First-principles data

| compound | symmetry | theory | calculated energy gap [eV] |
|---|---|---|---|
| BaSe2 | I4/mmm | PBE0@PBE | 2.60 |